| compound | space group | functional | result |
|---|---|---|---|
| Hf5Bi4 | I4/m | r²SCAN+rVV10 | total spin moment (SOC included) 1.85 μB per formula unit |
| LiV(PO4)F | P-1 | r²SCAN+U shifted to the HSE06 gap | long-wavelength index of refraction 1.70; ε∞ 2.88; n at 589 nm 1.72; optical anisotropy Δn in the long-wavelength limit 0.100; birefringence at a wavelength of 589 nm 0.111; Abbe coefficient 34 |
| Sr2Fe2Ge2N | C2/m | DFT-r2SCAN | net magnetization 0.00 Bohr magnetons per atom |
| LiAgZnF4 | Imma | r²SCAN shifted to the HSE06 gap | n (E ∥ a, λ = 589 nm) 1.57; refractive index along the b axis at 589 nm 1.56; RI at 589 nm (along c) 1.56 |
| MgZrRhIr | F-43m | DFT-r2SCAN | CIELAB lightness 74; a* 2; CIELAB b* 11; chroma (C*ab) 11 |
| bcc Ag | - | DFT-r2SCAN | formation energy per atom 0.03 eV per atom |
| MgHf2FeIr2Al2 | P-4m2 | DFT-r2SCAN | average atomic basin volume of magnesium from Bader analysis 5.4 Å³; average atomic basin volume of hafnium from Bader analysis 13.4 Å³; average atomic basin volume of iron from Bader analysis 14.5 Å³; average atomic basin volume of iridium from Bader analysis 30.7 Å³; average atomic basin volume of aluminum from Bader analysis 8.8 Å³ |
| CuAg7 | R-3m | DFT-r2SCAN | atomic volume 16.6 A^3/atom |
| Pu(IO3)4 | P42/n | r²SCAN+rVV10 | average partial charge on plutonium by Bader partitioning 2.63 e; average partial charge on iodine by Bader partitioning 2.71 e; average partial charge on oxygen by Bader partitioning -1.12 e |
| Y4IrAu3 | P4/mmm | DFT-r2SCAN | Im ε_inter at ħω = 3 eV 7.7; Im ε_inter at ħω = 5 eV 8.4 |
| SrPt2Zn2 | I4/mmm | DFT-r2SCAN | Im ε_inter at ħω = 0.5 eV 35; Im ε_inter at ħω = 0.75 eV 33; Im ε_inter at ħω = 1 eV 38; Im ε_inter at ħω = 1.25 eV 36; Im ε_inter at ħω = 1.5 eV 24; Im ε_inter at ħω = 2 eV 18 |
| La6Ni4RuAl3Sn | P-6m2 | DFT-r2SCAN | shortest Ni–Al distance 2.53 Å; shortest Ni–Ru distance 2.62 Å; shortest La–Ni distance 2.88 Å; shortest La–Ru distance 2.99 Å; shortest La–Sn distance 3.41 Å |
| V4AuC2S | P-6m2 | DFT-r2SCAN | reflectance (λ = 450 nm) 54 %; reflectance (λ = 550 nm) 57 %; reflectance (λ = 633 nm) 59 %; reflectance (λ = 650 nm) 58 % |
| Cu2Si2AsP3 | C2 | DFT-r2SCAN | atomic volume 18.3 A^3/atom |
| La3TiSe6 | Cmc21 | r²SCAN+rVV10 | VB effective density of states at 300 K 6.8e+20 cm^-3; separation of the two highest valence bands in the VBM spin channel 0.00 eV; energy separation between the spin-up and spin-down valence-band maxima 1.44 eV |
| BaLuCuSe3 | Cmcm | r²SCAN+rVV10 | shortest Cu–Se distance 2.44 Å; shortest Lu–Se distance 2.77 Å; shortest Ba–Se distance 3.23 Å |